HSE06 gives the (110) facet of MnCo4 in I4/m (11.6 Å film) (remark: doubtful: it includes the strain energy of another functional's geometry) an E_surf of 2.0 J m⁻².